Computed values

Crystal	Case	Functional	Bader net charge Q_ads [e]	Adsorption-induced work function change [eV]	ω_max of the adsorbate (harmonic) [1/cm]
Ir(cod)Cp adsorbed on Ir(211) precovered with 7.7 NH per nm²	1.82 nm² cell, cod: 1,5-cyclooctadiene	rev-vdW-DF2	0.03	-0.13	3095